Calculated properties

amorphous-phase Zn₂SiO₄, reaction Zn-O + H2 → Zn-H + H-O of one molecule with one Zn-O bond, at one 1.94 Å bond picked as typical, with the attacked Zn bonded to 4 O, and the leaving O to 1 Si and 2 Zn at angles of 101° and 134° to the bond, in the product by r2SCAN+rVV10 (remark: a learned potential made the glass; other bonds change too; reducing the cations instead may be far more favourable) → Bader charge of the attacked Zn 1.12 e, Bader charge of the leaving O -1.46 e, Bader charge of the molecule's attacking H -0.38 e, Bader charge of the transferred H 0.65 e
amorphous-phase InGaZnO₄, reaction Zn-O + NH3 → Zn-NH2 + H-O of one molecule with one Zn-O bond, at one 1.97 Å bond picked as typical, with the attacked Zn bonded to 5 O, and the leaving O to 1 Ga, 1 Zn and 1 In at angles of 99° and 126° to the bond, before the molecule comes by r2SCAN+rVV10 (remark: a learned potential made the glass) → Bader charge of the attacked Zn 1.32 e, Bader charge of the leaving O -1.29 e